First-principles data

AlN(10-10), with one NH2 on each top Al and one H on each top N, recoil ejection of H from the surface, kick along the outward normal to the H atom, which has 1 H-N bond to the surface and is outermost, 0.93 nm² cell at 0 K
functional: r²SCAN
initial length of the H–N bond to the surface: 1.01 Å
atoms-in-molecules (AIM) charge on the kicked H before the impulse: 0.40 e
mean partial charge from Bader analysis on the nitrogen attached to it before momentum transfer: -1.62 e